DFT results

Formula, Symmetry, System, Theory, Result
Pd₅Hg, "P3m1, no. 156", in the unit cell of Ag₅Hg, GGA-PBE, average nearest-neighbor distance ⟨dNN⟩ 2.926 Å; average Pd-site bond length (12 nearest neighbors) 2.975 Å
AgNbS3, R3c, +2.4% uniaxial strain along [1-100], HSE06@PBE, calculated direct band gap 1.027 eV